{"compound": "AgCu2PS4", "space_group": "Pmn21", "method": "r²SCAN", "elastic constant (C11) [GPa]": 113, "elastic constant (C12) [GPa]": 61.6, "elastic constant (C13) [GPa]": 55.1, "elastic constant (C22) [GPa]": 111, "elastic constant (C23) [GPa]": 48.2, "elastic constant (C33) [GPa]": 145}
{"compound": "ScCrRh₄Al₂", "space_group": "P4/mmm", "method": "r²SCAN", "elastic constant (C11) [GPa]": 324, "elastic constant (C12) [GPa]": 106, "elastic constant (C13) [GPa]": 142, "elastic constant (C33) [GPa]": 290, "elastic constant (C44) [GPa]": 101, "elastic constant (C66) [GPa]": 76.8}